Computed values

When a single Ag impurity atom in glassy SiO2 with 1 OH group to 6 Si (net charge 0, mean of the cells) is calculated with r²SCAN (remark: the glass is a bond-switching model), the Bader atomic charge of Ag at the migration starting point is 0.12 e, the M_tot (initial state of migration) is 1 μ_B, the closest-atom distance from Ag at the starting site for migration is 3.05 Å and the lattice strain energy of the amorphous network before the migration jump is 0.00 eV.